Al7BN8 (Cm), Mg on B's site, an ordered alloy by r2SCAN with HSE06 band edges + a polaron self-interaction correction (remark: this method missed its lab check on levels) → zero phonon line (electron capture at charge 0) 4.32 eV, relaxation energy (electron capture at charge 0) 0.64 eV, mean phonon energy (electron capture at charge 0) 80 meV, lower bound on the Huang Rhys factor (electron capture at charge 0) 8.0, classical barrier to nonradiative capture (electron capture at charge 0) 5.24 eV, emission width at 300 K (electron capture at charge 0) 0.56 eV
zinc-blende Ge0.5Si0.5, Fe_Si by DD-RSH-CAM (remark: this method missed its lab check on levels) → zero phonon line (electron capture at charge 0) 0.52 eV, relaxation energy (electron capture at charge 0) 0.07 eV, emission peak if radiative (electron capture at charge 0) 0.45 eV, emission width at 300 K (electron capture at charge 0) 0.14 eV
hexagonal La2O3 (No. 164), Rh_La by r2SCAN with HSE06 band edges → zero phonon line (hole capture at charge -2) 2.91 eV, relaxation energy (hole capture at charge -2) 0.93 eV, mean phonon energy (hole capture at charge -2) 55 meV, lower bound on the Huang Rhys factor (hole capture at charge -2) 16.7, classical barrier to nonradiative capture (hole capture at charge -2) 1.06 eV, emission width at 300 K (hole capture at charge -2) 0.60 eV
CuAu-ordered Ga0.5Al0.5As (No. 115), Ag_Al, ordered phase of the alloy by HSE06 → zero phonon line (electron capture at charge -1) 1.01 eV, relaxation energy (electron capture at charge -1) 0.13 eV, mean phonon energy (electron capture at charge -1) 33 meV, lower bound on the Huang Rhys factor (electron capture at charge -1) 3.9, classical barrier to nonradiative capture (electron capture at charge -1) 1.48 eV, emission peak if radiative (electron capture at charge -1) 0.88 eV
BiSbTe3 (No. 10), Ta_Bi, ordered phase of the alloy by DD-RSH-CAM (remark: an unsure finite-size correction; a charge may not be stable; this method missed its lab check on levels) → zero phonon line (hole capture at charge +1) 0.30 eV, relaxation energy (hole capture at charge +1) 0.10 eV, emission peak if radiative (hole capture at charge +1) 0.21 eV, emission width at 300 K (hole capture at charge +1) 0.17 eV
diamond-cubic Ge, Fe_i by r2SCAN with HSE06 band edges (remark: an unsure finite-size correction; a lower state may be missing; this method missed its lab check on levels) → zero phonon line (hole capture at charge 0) 0.46 eV, relaxation energy (hole capture at charge 0) 0.12 eV, mean phonon energy (hole capture at charge 0) 20 meV, lower bound on the Huang Rhys factor (hole capture at charge 0) 5.8, classical barrier to nonradiative capture (hole capture at charge 0) 0.24 eV, emission width at 300 K (hole capture at charge 0) 0.19 eV
B-Nb2O5 (No. 15), P_i by HSE06 (remark: a lower state may be missing; an unsure finite-size correction; this method missed its lab check on levels) → zero phonon line (hole capture at charge +4) 3.16 eV, relaxation energy (hole capture at charge +4) 1.14 eV, mean phonon energy (hole capture at charge +4) 79 meV, lower bound on the Huang Rhys factor (hole capture at charge +4) 14.3, classical barrier to nonradiative capture (hole capture at charge +4) 0.90 eV, emission peak if radiative (hole capture at charge +4) 2.03 eV
rutile TiO2, Mo_i by HSE06 (remark: a lower state may be missing; the guest may have taken a host atom's site; an unsure finite-size correction; this method missed its lab check on levels) → zero phonon line (hole capture at charge +5) 2.35 eV, relaxation energy (hole capture at charge +5) 0.87 eV, mean phonon energy (hole capture at charge +5) 72 meV, classical barrier to nonradiative capture (hole capture at charge +5) 0.63 eV, emission peak if radiative (hole capture at charge +5) 1.48 eV, emission width at 300 K (hole capture at charge +5) 0.63 eV
zinc-blende ZnSe (No. 216), Zr_Zn by HSE06 → zero phonon line (hole capture at charge +1) 1.30 eV, relaxation energy (hole capture at charge +1) 0.34 eV, mean phonon energy (hole capture at charge +1) 25 meV, lower bound on the Huang Rhys factor (hole capture at charge +1) 13.4, classical barrier to nonradiative capture (hole capture at charge +1) 0.70 eV, emission peak if radiative (hole capture at charge +1) 0.97 eV
HfO2 (Pca21), Ca on Hf's site by r2SCAN with HSE06 band edges + a polaron self-interaction correction (remark: a charge may not be stable) → zero phonon line (electron capture at charge -1) 4.98 eV, relaxation energy (electron capture at charge -1) 1.14 eV, mean phonon energy (electron capture at charge -1) 52 meV, lower bound on the Huang Rhys factor (electron capture at charge -1) 21.9, classical barrier to nonradiative capture (electron capture at charge -1) 3.21 eV, emission width at 300 K (electron capture at charge -1) 0.66 eV
corundum-type Ga2O3, Na_Ga by r2SCAN with HSE06 band edges + a polaron self-interaction correction → zero phonon line (electron capture at charge -1) 2.90 eV, relaxation energy (electron capture at charge -1) 1.22 eV, mean phonon energy (electron capture at charge -1) 64 meV, lower bound on the Huang Rhys factor (electron capture at charge -1) 19.2, classical barrier to nonradiative capture (electron capture at charge -1) 0.57 eV, emission width at 300 K (electron capture at charge -1) 0.71 eV
Si2CN4 (No. 41), Mg_i by DD-RSH-CAM (remark: a lower state may be missing; the carriers may be the host's own; this method missed its lab check on levels) → zero phonon line (hole capture at charge +1) 4.15 eV, relaxation energy (hole capture at charge +1) 2.38 eV, mean phonon energy (hole capture at charge +1) 111 meV, lower bound on the Huang Rhys factor (hole capture at charge +1) 21.5, classical barrier to nonradiative capture (hole capture at charge +1) 0.33 eV, emission peak if radiative (hole capture at charge +1) 1.77 eV
rhombohedral YOF (R-3m), interstitial Mo by DD-RSH-CAM (remark: a lower state may be missing; this method missed its lab check on levels) → zero phonon line (electron capture at charge +3) 5.07 eV, relaxation energy (electron capture at charge +3) 1.04 eV, mean phonon energy (electron capture at charge +3) 63 meV, lower bound on the Huang Rhys factor (electron capture at charge +3) 16.4, classical barrier to nonradiative capture (electron capture at charge +3) 3.90 eV, emission peak if radiative (electron capture at charge +3) 4.03 eV
greenockite (CdS), Cr_i by r2SCAN+rVV10 with HSE06 band edges (remark: a lower state may be missing) → zero phonon line (hole capture at charge +1) 1.18 eV, relaxation energy (hole capture at charge +1) 0.78 eV, mean phonon energy (hole capture at charge +1) 17 meV, lower bound on the Huang Rhys factor (hole capture at charge +1) 44.8, classical barrier to nonradiative capture (hole capture at charge +1) 0.05 eV
ZrO2 (No. 137), Mg_Zr by r2SCAN with HSE06 band edges → zero phonon line (electron capture at charge +2) 4.80 eV, relaxation energy (electron capture at charge +2) 4.01 eV, mean phonon energy (electron capture at charge +2) 41 meV, classical barrier to nonradiative capture (electron capture at charge +2) 0.04 eV
tetragonal BaTiO3 (No. 99), Rh_Ti by DD-RSH-CAM (remark: the perfect host is probably unstable at 0 K) → zero phonon line (hole capture at charge -2) 2.95 eV, relaxation energy (hole capture at charge -2) 1.27 eV, mean phonon energy (hole capture at charge -2) 72 meV, lower bound on the Huang Rhys factor (hole capture at charge -2) 17.7, classical barrier to nonradiative capture (hole capture at charge -2) 0.56 eV, emission peak if radiative (hole capture at charge -2) 1.68 eV
MgAl2O4 spinel (No. 227), Be_Al by DD-RSH-CAM (remark: a lower state may be missing; this method missed its lab check on levels) → zero phonon line (electron capture at charge 0) 6.12 eV, relaxation energy (electron capture at charge 0) 1.51 eV, mean phonon energy (electron capture at charge 0) 79 meV, lower bound on the Huang Rhys factor (electron capture at charge 0) 19.1, classical barrier to nonradiative capture (electron capture at charge 0) 3.53 eV, emission peak if radiative (electron capture at charge 0) 4.61 eV
cubic BAs (No. 216), Sb_B by r2SCAN with HSE06 band edges (remark: an unsure finite-size correction) → zero phonon line (hole capture at charge +1) 0.94 eV, relaxation energy (hole capture at charge +1) 0.09 eV, mean phonon energy (hole capture at charge +1) 45 meV, lower bound on the Huang Rhys factor (hole capture at charge +1) 2.1, classical barrier to nonradiative capture (hole capture at charge +1) 1.94 eV, emission width at 300 K (hole capture at charge +1) 0.18 eV
rutile MgF2 (P42/mnm), interstitial Cu by r2SCAN with HSE06 band edges (remark: a lower state may be missing; an unsure finite-size correction) → zero phonon line (electron capture at charge +2) 6.08 eV, relaxation energy (electron capture at charge +2) 2.02 eV, mean phonon energy (electron capture at charge +2) 59 meV, lower bound on the Huang Rhys factor (electron capture at charge +2) 34.0, classical barrier to nonradiative capture (electron capture at charge +2) 2.05 eV, emission width at 300 K (electron capture at charge +2) 0.90 eV
2H-MoSe2, Hf_Mo by DD-RSH-CAM → zero phonon line (electron capture at charge -1) 0.69 eV, relaxation energy (electron capture at charge -1) 0.02 eV, emission peak if radiative (electron capture at charge -1) 0.68 eV, emission width at 300 K (electron capture at charge -1) 0.07 eV
ordered Ga0.125Al0.875N (No. 8), Ru_i, ordered phase of the alloy by HSE06 (remark: a lower state may be missing; this method missed its lab check on levels) → zero phonon line (hole capture at charge +1) 3.31 eV, relaxation energy (hole capture at charge +1) 1.11 eV, mean phonon energy (hole capture at charge +1) 75 meV, lower bound on the Huang Rhys factor (hole capture at charge +1) 14.8, classical barrier to nonradiative capture (hole capture at charge +1) 1.10 eV, emission peak if radiative (hole capture at charge +1) 2.20 eV
ZnInGaO4 (No. 160), Li_Ga by HSE06 → zero phonon line (electron capture at charge -1) 1.45 eV, relaxation energy (electron capture at charge -1) 1.16 eV, mean phonon energy (electron capture at charge -1) 46 meV, lower bound on the Huang Rhys factor (electron capture at charge -1) 25.3, classical barrier to nonradiative capture (electron capture at charge -1) 0.02 eV
YAl3N4 (No. 8), Ni_Y, ordered phase of the alloy by HSE06 (remark: this method missed its lab check on levels) → zero phonon line (electron capture at charge 0) 1.91 eV, relaxation energy (electron capture at charge 0) 0.63 eV, mean phonon energy (electron capture at charge 0) 83 meV, lower bound on the Huang Rhys factor (electron capture at charge 0) 7.7, classical barrier to nonradiative capture (electron capture at charge 0) 0.65 eV, emission peak if radiative (electron capture at charge 0) 1.28 eV
body-centered tetragonal NbO2 (No. 88), Br_O, occupying 16f with 3 Nb neighbours at an average 2.04 Å by HSE06 (remark: a lower state may be missing; this method missed its lab check on levels) → zero phonon line (hole capture at charge 0) 1.05 eV, relaxation energy (hole capture at charge 0) 0.43 eV, mean phonon energy (hole capture at charge 0) 72 meV, lower bound on the Huang Rhys factor (hole capture at charge 0) 5.9, classical barrier to nonradiative capture (hole capture at charge 0) 0.23 eV, emission peak if radiative (hole capture at charge 0) 0.62 eV
diamond cubic Si (Fd-3m), Er on Si's site by DD-RSH-CAM (remark: not converged with the cell's size; a charge may not be stable; this method missed its lab check on levels) → zero phonon line (electron capture at charge 0) 0.55 eV, relaxation energy (electron capture at charge 0) 0.26 eV, mean phonon energy (electron capture at charge 0) 24 meV, lower bound on the Huang Rhys factor (electron capture at charge 0) 10.9, classical barrier to nonradiative capture (electron capture at charge 0) 0.08 eV, emission peak if radiative (electron capture at charge 0) 0.29 eV
rutile GeO2, S_O by DD-RSH-CAM (remark: a charge may not be stable) → zero phonon line (electron capture at charge +1) 2.98 eV, relaxation energy (electron capture at charge +1) 0.93 eV, mean phonon energy (electron capture at charge +1) 77 meV, lower bound on the Huang Rhys factor (electron capture at charge +1) 12.0, classical barrier to nonradiative capture (electron capture at charge +1) 1.13 eV, emission peak if radiative (electron capture at charge +1) 2.05 eV
InAl<sub>7</sub>N<sub>8</sub> (Cm), Bi-on-Al substitution, an ordered alloy, on the 2a site with 4 N neighbours at a mean 1.91 Å by DD-RSH-CAM → zero phonon line (hole capture at charge 0) 2.87 eV, relaxation energy (hole capture at charge 0) 0.74 eV, mean phonon energy (hole capture at charge 0) 66 meV, lower bound on the Huang Rhys factor (hole capture at charge 0) 11.3, classical barrier to nonradiative capture (hole capture at charge 0) 1.52 eV, emission peak if radiative (hole capture at charge 0) 2.12 eV
3R-MoS2 (R3m), Sn on S's site, on the 3a site with 3 Mo neighbours at a mean 2.40 Å by DD-RSH-CAM → zero phonon line (electron capture at charge 0) 0.83 eV, relaxation energy (electron capture at charge 0) 0.10 eV, mean phonon energy (electron capture at charge 0) 24 meV, lower bound on the Huang Rhys factor (electron capture at charge 0) 4.1, classical barrier to nonradiative capture (electron capture at charge 0) 1.39 eV, emission peak if radiative (electron capture at charge 0) 0.74 eV
α-quartz SiO2 (No. 154), Ga_Si by r2SCAN with HSE06 band edges + a polaron self-interaction correction (remark: this method missed its lab check on levels) → zero phonon line (electron capture at charge 0) 5.21 eV, relaxation energy (electron capture at charge 0) 1.44 eV, mean phonon energy (electron capture at charge 0) 82 meV, lower bound on the Huang Rhys factor (electron capture at charge 0) 17.6, classical barrier to nonradiative capture (electron capture at charge 0) 2.47 eV, emission width at 300 K (electron capture at charge 0) 0.84 eV
wurtzite AlN (No. 186), La_Al by HSE06 → zero phonon line (electron capture at charge +1) 5.02 eV, relaxation energy (electron capture at charge +1) 0.79 eV, mean phonon energy (electron capture at charge +1) 74 meV, lower bound on the Huang Rhys factor (electron capture at charge +1) 10.7, classical barrier to nonradiative capture (electron capture at charge +1) 5.66 eV, emission peak if radiative (electron capture at charge +1) 4.23 eV
sinoite (Si2ON2), Ta_i by HSE06 (remark: a lower state may be missing; a charge may not be stable; this method missed its lab check on levels) → zero phonon line (hole capture at charge +1) 3.52 eV, relaxation energy (hole capture at charge +1) 0.84 eV, mean phonon energy (hole capture at charge +1) 85 meV, lower bound on the Huang Rhys factor (hole capture at charge +1) 9.8, classical barrier to nonradiative capture (hole capture at charge +1) 2.15 eV, emission peak if radiative (hole capture at charge +1) 2.68 eV
2H-WSe2, Br_Se by HSE06 (remark: not converged with the cell's size; this method missed its lab check on levels) → zero phonon line (hole capture at charge 0) 1.23 eV, relaxation energy (hole capture at charge 0) 0.15 eV, mean phonon energy (hole capture at charge 0) 23 meV, lower bound on the Huang Rhys factor (hole capture at charge 0) 6.8, classical barrier to nonradiative capture (hole capture at charge 0) 1.90 eV, emission peak if radiative (hole capture at charge 0) 1.08 eV